According to transition-state theory on r2SCAN+rVV10, bis(ethylbenzene)molybdenum adsorbed on a full inhibitor layer of bis(dimethylamino)dimethylsilane (bound by SiMe2(NMe2)2 + H* → SiC4H12N* + C2H7N; 2.1 per nm²), less one molecule per cell, on OH-terminated amorphous SiO2 (4.1 OH nm⁻²) (1.45 nm² slab cell, gas phase at 10 Pa) (remark: not checked against measurements; one patch of a glass that a learned potential made; the reference layer relaxed to a lower form; the slab has a lower form; with estimated vibrations) has a log10 of the fractional coverage of physisorbed or chemisorbed intact molecules in equilibrium with the gas at 250 °C, not counting reactions of -6.6.